Simulation summary

Within GAM, TaWMoN3 [R3] is found to have a computed energy gap of 0.00 eV. Within GGA-PBEsol, CsLiTe [P-6m2, #187] is found to have a shear modulus (VRH average) of 11.37 GPa, an E_VRH of 28.20 GPa, an elastic stiffness constant C11 of 36.97 GPa, an elastic stiffness constant C12 of 13.16 GPa and an elastic stiffness constant C13 of 8.09 GPa. Tl2Ga2S3Te [P3m1, #156] was studied in rVV10, where its lowest zone-centre optic mode frequency (negative when imaginary) equals 15.85 cm^-1. Within DD-RSH-CAM, ordered Cs0.5Rb0.5S [Pmc21, #26] is found to have a computed Eg^dir of 4.181 eV. Within HSE06 hybrid DFT, Ba4MgSn [P4/mmm, #123] is found to have a B0 of 14 GPa. Within DFT-LDA, fcc Ir [Fm-3m] is found to have a D(E) averaged from about 0.2 eV below to about 0.2 eV above EF of 0.878 states/eV per atom and an average Fermi velocity of 8.220 10⁵ m/s. Rb2BaSn2Te4 [C2/m] was studied in DFT-LDA, where its computed energy gap equals 0.58 eV. Within r2SCAN meta-GGA, AgGa2AsTe2 [I-4m2, #119] is found to have a computed energy gap of 0.24 eV. BeZn3S3Te [P3m1] was studied in r2SCAN+rVV10, where its electron band mass equals 0.22 m_0. LiCu2BiS4 [I-42m, #121] ((001) plane strained biaxially by -1.5%) was studied in HSE06 hybrid DFT, where its lowest zone-centre optic mode frequency (negative when imaginary) equals 68.48 cm^-1. Within v2-sregTM, Lu2Mn3NiGa4 [C222, #21] (remark: not the ground state) is found to have a net magnetization of 0.77 μB/atom. SrAg2Ga [R-3m, #166] (uniaxial strain ∥ [1-100]: +1.6%, transverse dimensions constant) was studied in r2SCAN meta-GGA, where its average nearest-neighbor distance ⟨dNN⟩ equals 2.829 Å, its min. Ga–1NN distance equals 2.707 Å and its maximum first-shell Ga–neighbour separation r_max equals 2.744 Å.